First-principles data

Crystal  Symmetry  System  Theory  Remark  Result
yttrium copper silicide (YCu4Si2)  P42/mnm, #136  (2 1 1) surface  r²SCAN  on (211), next to Cu and Y  barrier to splitting gaseous H2 in r2SCAN 0.24 eV; barrier to splitting adsorbed H2 in r2SCAN 0.46 eV; transition-state energy for splitting H2 in r2SCAN 0.24 eV; energy of H2's fragments side by side in r2SCAN -0.63 eV
Ge2SbTe4  C2/m, #12  -  r2SCAN+rVV10  -  bulk modulus 40 GPa
Lu5Ge3  P63/mcm  (10-11) surface  r²SCAN  -  surface energy 1.51 J/m2
Mn-Fe-Ga compound MnFe2Ga3  P4/mmm, #123  (1 0 2) surface  r²SCAN  -  surface energy 1.28 J/m2
erbium manganese silicide (ErMnSi)  Pnma, #62  (1 0 1) surface  r²SCAN  -  work function 3.20 eV
aluminum titanium oxide (AlTi15O32)  P-4m2, #115  -  r2SCANh  -  volume 11.2 Å³/atom
Cs2Te3  Cmc21  -  the study of doping limits (r2SCAN, against HSE06's band edges)  -  n-type doping limit below the conduction-band bottom -0.35 eV
AgFeMo2O8  P2/c  neutral O vacancy, O-rich  r2SCAN+rVV10  -  formation energy 3.45 eV